DFT results

| Compound | Symmetry | Functional | E_form [eV per atom] |
|---|---|---|---|
| monoclinic rubidium germyl | P2_1/m, No. 11 | r2SCAN | -0.2 |
| monoclinic Cs2O2Cl | C2/m, No. 12 | r2SCAN+rVV10 | -1.5 |
| tetragonal Ru2Y5Sb | I4/mcm, No. 140 | r2SCAN | -0.6 |
| Zr4Cr2Ge5 | Ibam | r2SCAN | -0.6 |
| orthorhombic CuGdSi2 | Cmcm, No. 63 | r2SCAN | -0.6 |
| In3Sn2Bi | P21/m | r2SCAN | 0.0 |
| monoclinic V3Cd4KO12 | Cc, No. 9 | r2SCAN | -2.1 |
| Ba2Ag2CuZnF14 | C2/c | r2SCAN | -2.4 |
| monoclinic copper chromium thiophosphate | P2_1/c, No. 14 | r2SCAN+rVV10 | -0.5 |
| cubic InNbRh2 | Fm-3m, No. 225 | r2SCAN | -0.4 |
| hexagonal GaNiDy3S7 | P6_3, No. 173 | r2SCAN | -1.8 |
| monoclinic MoBiO4Cl | C2/m, No. 12 | r2SCAN | -1.8 |
| trigonal Ga2Pd2YSr | P-3m1, No. 164 | r2SCAN | -0.8 |
| hexagonal SnGa3Mg3 | P6_3/m, No. 176 | r2SCAN | 0.0 |
| triclinic C22H24Cd2N6O14 | P-1, No. 2 | r2SCAN+rVV10 | -0.5 |
| triclinic Sn2Ge2O7 | P-1, No. 2 | r2SCAN | -1.7 |